First-principles data

Within a sum over the Fermi surface (r²SCAN on LDA's structure, without spin-orbit coupling), Y2RuGe2 (C2/m) is found to have a directionally averaged Drude plasma energy of 2.12 eV, a minimum plasma energy ħω_p over all directions of 1.78 eV, a maximum plasma frequency over all directions of 2.39 eV, an RMS Fermi velocity v_F,rms of 2.46 10⁵ m/s, a resistivity–mean free path product of 29.7 10⁻¹⁶ Ω m² and a minimum ρλ over the transport axes of 22.3 10⁻¹⁶ Ω m².

Sr2Mg2Zn15 (R-3m) was studied in DFT-r2SCAN, where its volume equals 17 Å^3/atom.

the Bi2SrLi2 (1 1 1) surface (No. 129) was studied in DFT-r2SCAN, where its surface energy σ equals 0.5 J m-2.

Within DFT-r2SCAN, D023 Pd3Mn is found to have a ΔH_f of -0.4 eV per atom.